| compound | symmetry | case | theory | remark | result | measured |
|---|---|---|---|---|---|---|
| Dy2ZnS4 (dysprosium zinc sulfide) | Pnma | magnesium replacing dysprosium, Wyckoff position 4a (0, 0, 0) | r²SCAN with HSE06 band edges | - | no-phonon line energy for electron trapping by the defect in charge state 0 2.89 eV; relaxation energy for electron capture in charge state 0 0.70 eV; mean phonon energy ħω for electron capture at q = 0 21 meV; lower bound on the Huang–Rhys factor S for electron capture in charge state 0 33.1; classical ΔEb for nonradiative electron capture at charge 0 1.73 eV; luminescence band maximum for radiative capture of an electron by the defect with charge 0 2.20 eV | - |
| Zr2V3Ru intermetallic | P6_3/mmc | (0001) facet, Ru-terminated, with Zr beneath | r²SCAN | - | work function Φ 3.54 eV | - |
| Cs2KFeF6 | Fm-3m | (100) surface, ending in half a plane of Cs over F | r²SCAN+U | - | on-site magnetic moment μ of the outermost Fe atoms 4.06 μB | - |
| diindium trioxide (In2O3) | Pbcn | - | r²SCAN | - | formation energy relative to the convex hull 39 meV atom⁻¹; E_coh 4.48 eV/atom; volumetric mass density 7.47 g/cm3 | In2O3 (bixbyite, Ia-3): density 7.17 g/cm³ (theoretical (X-ray) density); In2O3 (cubic, Ia-3): cohesive energy 4.4626 eV per atom (0 K) |
| CdZnSe2 (cadmium zinc selenide) | P-4m2 | nickel replacing zinc | r²SCAN+rVV10 with HSE06 band edges | - | full width at half maximum of the emission band at room temperature for electron capture at charge +1 0.27 eV | - |
| AgInSeS | I2_12_12_1 | vacant selenium site, in the growth limit that most favours this defect | r²SCAN+rVV10 with HSE06 band edges | further charges may be stable | formation energy at the VBM for charge state +2 1.19 eV; formation energy at the VBM for charge state 0 1.59 eV; formation energy at the VBM for charge state -1 2.93 eV; formation energy at the VBM for charge state -2 4.59 eV | - |
| Sc2GeTe | P6_3/mmc | neutral vacant scandium site, at the Sc-rich extreme | r²SCAN | - | E_form 4.37 eV | - |
| Bi8Se9 (bismuth selenide) | R-3m | dilute Al solute | r²SCAN+rVV10 | it replaces Bi | solution energy at the solubility limit 0.79 eV; change in volume on solute incorporation -11.8 Å³ per solute atom | - |
| (0 0 1)-oriented TaNi2TeSe surface | Pnma | TeSe-terminated, with 2 Ni beneath | r²SCAN+rVV10 | - | work function Φ 4.65 eV | - |
| BeAl2SiN4 | I-42m | boron replacing silicon, in the growth limit that most favours this defect | r²SCAN with HSE06 band edges | - | defect formation energy at mid-gap 2.63 eV | - |
| trirutile-type magnesium bismuthate | - | thulium replacing bismuth, reservoirs: phases into which the host would decompose | r²SCAN with HSE06 band edges | further charges may be stable | formation energy at the VBM for charge state -1 3.95 eV; formation energy at the VBM for charge state -2 5.22 eV | - |
| B1 lead monosulfide | - | bismuth replacing lead, in the growth limit that most favours this defect | r²SCAN+rVV10 with HSE06 band edges | further charges may be stable | defect formation energy at mid-gap 0.01 eV | - |
| wurtzite zinc monoxide | - | interstitial helium diffusion, q = 0 | CCSD(T) embedded in RPA+ | this method missed its lab check | migration barrier along [0 0 1] 0.98 eV | - |
| Ca2Co3O8 (calcium cobalt oxide) | P-1 | (0 1 -1) facet, O-terminated, with O and CaCo beneath, from the bulk band edges | r²SCAN+U | - | ionization potential 5.68 eV | - |
| LiBaAs | P-6m2 | Li vacancy, in the growth that favours it most | r²SCAN+rVV10 with HSE06 band edges | further charges may be stable | defect formation energy at mid-gap 0.64 eV | - |
| Ca2MgO3 | P-3m1 | (21-32) surface, ending in Ca2MgO3 over Ca2MgO3, from the bulk band edges | r²SCAN | - | ionization potential 4.53 eV | - |
| rhombohedral yttrium oxide fluoride | R-3m | vacancy-mediated magnesium diffusion on the yttrium sublattice, q = -4 | HSE | 1 of the search's elastic bands or relaxations gave no result, which could hide a lower path; The guest and the vacancy have formal charges of one sign, so they may repel, and be kept together only by the definition | energy barrier for migration within the (0 0 1) plane 2.84 eV; maximum E_saddle among steps that move the dopant 1.96 eV | - |
| (0 1 0)-oriented Ba3GeO surface | Pnma | terminated by half a plane of Ba, with O beneath, from the bulk band edges | HSE | - | conduction band minimum below the vacuum level 1.15 eV | - |
| HgCdTe2 (mercury cadmium telluride) | P3m1 | lanthanum replacing mercury | r²SCAN+rVV10 with HSE06 band edges | - | transition level ε(+/0) measured from the VBM 0.61 eV; transition level ε(+/0) measured down from the CBM 0.00 eV | - |
| AgCuCdSiTe4 | I-4 | vacant cadmium site, in the growth limit that most favours this defect | r²SCAN+rVV10 with HSE06 band edges | further charges may be stable | defect formation energy at mid-gap 0.38 eV | - |
| zinc-blende cadmium(II) telluride | F-43m | interstitial nitrogen diffusion, q = +1, unpaired electrons: 2 | HSE | - | 3D migration barrier 0.91 eV | - |
| Bi2GeO5 | Cmc21 | (110) surface, ending in Bi over O and O, from the bulk band edges | r²SCAN | - | conduction band minimum below the vacuum level 2.18 eV | - |
| β-sodium metagallate | - | nitrogen replacing oxygen, Wyckoff position 4a (0.11, 0.16, 0.44) | r²SCAN with HSE06 band edges | - | unpaired electron count at charge +1 2; unpaired electron count at charge 0 1; unpaired electron count at charge -1 0.00 | - |
| MgMoO4·H2O | P-1 | cerium replacing magnesium | HSE | - | transition level ε(2+/+) measured from the VBM 2.00 eV; transition level ε(2+/+) measured down from the CBM 3.69 eV; transition level ε(+/0) measured from the VBM 4.83 eV; transition level ε(+/0) measured down from the CBM 0.86 eV; transition level ε(0/-) measured from the VBM 4.92 eV; transition level ε(0/-) measured down from the CBM 0.77 eV | - |